DFT results

compound, space group, theory, remark, highest Γ-point phonon frequency [cm^-1]
Ti5Cu, "Cmmm, No. 65", PBEsol, without LO-TO splitting, 266
RhAsTe, Pca21, PBEsol, without LO-TO splitting, 257
Pb5CdS6, "P-3m1, No. 164", PET-MAD-S 1.6 (machine-learned potential), without LO-TO splitting, 258
LaGa4Al, Cmcm, SevenNet-0 (machine-learned potential), without LO-TO splitting, 277